First-principles data

At the r2SCAN level, YZrFe6B4 (Pmmm, orthorhombic) shows an electrons per atom (filled shells, Y 4d) of 2.3, a band centre from the Fermi level (filled shells, Y 4d) of -2.89 eV, an electrons per atom (filled shells, Zr 4d) of 3.0, a band centre from the Fermi level (filled shells, Zr 4d) of -2.94 eV, an electrons per atom (filled shells, Fe 3d) of 6.7 and a band centre from the Fermi level (filled shells, Fe 3d) of -2.78 eV.
At the r2SCAN level, Ba2CaB6O12 (R-3) shows a mean electron mass of 0.57 m_e.
According to r2SCAN, CeAu3Al7 (R-3c, rhombohedral) has an elastic constant (C11) of 182 GPa, an elastic constant (C12) of 73.0 GPa, an elastic constant (C13) of 53.4 GPa, an elastic constant (C33) of 244 GPa, an elastic constant (C44) of 82.2 GPa and an elastic constant (C14) of -2.1 GPa.
According to r2SCAN, In4Ga5Sn2 (P2/m, monoclinic) has a unscreened plasma energy of free electrons of 6.75 eV, a least unscreened plasma energy over polarisations of 6.55 eV, a lowest plasmon of 12.48 eV, a plasmonic quality −ε1/ε2 at 633 nm of 1.8, a sunlight absorbed by an opaque piece of 14 % and a daylight through a 10 nm film of 13 %.
According to r2SCAN, MgInAlO4 (P4122) has a field gradient Vzz (Mg) of -0.95 ×10²¹ V/m², a field gradient's asymmetry (Mg) of 0.39, a quadrupole coupling size (Mg) of 4.56 MHz, a highest NQR line (Mg) of 1.33 MHz, a field gradient Vzz (In) of 3.19 ×10²¹ V/m² and a field gradient's asymmetry (In) of 0.78.
According to r2SCAN, SiO2 (Cc) has an electron density of states mass of 0.56 m_e, an effective density of conduction states at 300 K of 1e+19 per cm³, a distance to the next conduction band of 2.19 eV, a hole mass of 3.3 m_e, a hole density of states mass of 5.8 m_e and an effective density of valence states at 300 K of 3.5e+20 per cm³.
According to r2SCAN+rVV10, Rb4AgPu3S8 (R-3m, rhombohedral) has a net moment of 0.8 μB/atom.
According to r2SCAN, Sc3ZnN (Pm-3m, cubic) has an interband ε2 (3 eV) of 9.0 and an interband ε2 (5 eV) of 7.7.